At the PBE+D3 level, a neutral Rb interstitial in tetragonal Rb2Ca2AsSb (P4mm, tetragonal) (+1.5% biaxial (001) strain, 24-atom supercell, elemental reference states) (remark: doubtful: it includes the strain energy of another functional's geometry) shows a formation energy E_f of 1.16 eV.
At the LDA level, a neutral O vacancy (next to 2 Sb and 1 Ta) in TaSbO5 (Pm) (28-atom cell, from the pure elements) shows a formation energy E_f of 4.02 eV.
According to rev-vdW-DF2, a neutral Zr vacancy in Hf3Zr2N5 (C2/m) (30-atom cell, from the pure elements) (remark: doubtful: it includes the strain energy of another functional's geometry) has a formation energy E_f of 2.79 eV.
According to PBEsol, a neutral Te vacancy (next to 1 Cd, 1 Mg and 2 Zn) in monoclinic Mg2CdZnTe4 (Pm, monoclinic) (supercell size: 32 atoms, reference: pure elements) has a formation energy E_f of 2.94 eV.
According to PBEsol, neutral Au on the I site in triclinic RbAuIBr2 (P-1, triclinic) (supercell size: 30 atoms, reference: pure elements) has a formation energy E_f of 1.74 eV.
At the PET-OMAD-S (machine-learned potential) level, neutral Ga on the Al site (site 1 of 2) in monoclinic InGaAl2N4 (Pm, monoclinic) (supercell size: 32 atoms, reference: pure elements) shows a formation energy E_f of 1.80 eV.
At the PBEsol level, a neutral K vacancy (next to 4 K and 4 Sb) in cubic K3Sb (32-atom simulation cell, K-rich chemical potentials) (remark: doubtful) shows a formation energy E_f of 0.56 eV.
According to PET-MAD-S 1.6 (machine-learned potential), neutral C at an interstitial site in fcc Ir (supercell size: 27 atoms, reference: pure elements) has a formation energy E_f of 2.53 eV.
According to r2SCAN, neutral P on the Ga site in tetragonal ordered Ga0.5Al0.5P (I-42d, tetragonal) (supercell size: 32 atoms, reference: pure elements) has a formation energy E_f of 3.04 eV.
According to SevenNet-0 (machine-learned potential), neutral Co on the Ti site in cubic TiNbCo4 (F-43m, cubic) (supercell size: 24 atoms, reference: pure elements) has a formation energy E_f of 1.25 eV.
According to PBE, neutral H at an interstitial site in hexagonal ScZnSi (P-6m2, hexagonal) (supercell size: 36 atoms, reference: pure elements) has a formation energy E_f of -0.04 eV.
According to PET-MAD-S 1.6 (machine-learned potential), a neutral N vacancy (site 1 of 2) in trigonal TiMoN (P31m, trigonal) (supercell size: 27 atoms, reference: pure elements) has a formation energy E_f of 3.44 eV.
At the r2SCAN level, neutral O at an interstitial site in 2H-WS2 (24-atom simulation cell, S-rich chemical potentials) (remark: doubtful: it includes the strain energy of another functional's geometry) shows a formation energy E_f of 0.09 eV.
At the PBE level, neutral Zr on the Ba site in tetragonal Ba2ZrSnO6 (I4/m, tetragonal) (supercell size: 30 atoms, reference: pure elements) (remark: doubtful: it includes the strain energy of another functional's geometry) shows a formation energy E_f of 1.71 eV.
According to SevenNet-l3i5 (machine-learned potential), neutral Ge on the Si site in monoclinic Ge2SiN4 (Cc, monoclinic) (supercell size: 28 atoms, reference: pure elements) has a formation energy E_f of 2.25 eV.
At the PBEsol level, a neutral Nb vacancy in hexagonal MoNbN2 (P-6m2, hexagonal) (supercell size: 36 atoms, reference: pure elements) (remark: doubtful: it includes the strain energy of another functional's geometry) shows a formation energy E_f of 0.88 eV.
At the LDA level, a neutral Ga vacancy in rhombohedral GaAlO3 (R32, rhombohedral) (supercell size: 40 atoms, reference: pure elements) (remark: doubtful: it includes the strain energy of another functional's geometry) shows a formation energy E_f of 9.60 eV.
According to PBE, a neutral C vacancy in rhombohedral CaCN2 (R-3m, rhombohedral) (supercell size: 52 atoms, reference: pure elements) (remark: doubtful: it includes the strain energy of another functional's geometry) has a formation energy E_f of 2.79 eV.
According to r2SCAN, neutral H at an interstitial site in tetragonal HfZrGeSnO8 (I-4, tetragonal) (supercell size: 24 atoms, reference: pure elements) (remark: doubtful: it includes the strain energy of another functional's geometry) has a formation energy E_f of 2.95 eV.
According to PBEsol, a neutral W vacancy in orthorhombic WB4 (Immm, orthorhombic) (40-atom supercell at +1.5% equibiaxial strain parallel to (001), W-rich growth conditions) has a formation energy E_f of 4.92 eV.
According to PET-OMAD-S (machine-learned potential), a neutral Cd vacancy in Ti2Cd (I4/mmm) (27-atom cell, Ti-rich) has a formation energy E_f of 1.28 eV.
At the PET-OMat-S (machine-learned potential) level, a neutral C vacancy (site 2 of 4) in rhombohedral NbSi3C4 (R3m, rhombohedral) (supercell size: 32 atoms, reference: pure elements) shows a formation energy E_f of 0.58 eV.
At the LDA level, a neutral P vacancy in CuAu-ordered GaP0.5As0.5 (P-4m2, tetragonal) (supercell size: 32 atoms, reference: pure elements) shows a formation energy E_f of 3.52 eV.
At the PBEsol level, a neutral N vacancy (next to 3 Ga and 1 In) in trigonal In3GaN3As (P3m1, trigonal) (supercell size: 32 atoms, reference: pure elements) shows a formation energy E_f of 1.60 eV.